First-principles data

| Crystal | Symmetry | System | Theory | Work function [eV] |
|---|---|---|---|---|
| Sc5SeS5 | C2/m | (100) surface, 5.5 Å film | r2SCAN+SOC | 3.4 |
| tetragonal Rh4Co(110) surface | I4/m, tetragonal | 12.5 Å thick film | r2SCAN+rVV10 | 4.6 |
| orthorhombic NbRh(110) surface | Pmma, orthorhombic | 5.1 Å thick film | r2SCAN meta-GGA | 4.1 |
| rhombohedral ZrV3C4(11-20) surface | R-3m, rhombohedral | 4.5 Å thick film | HSE12s | 4.1 |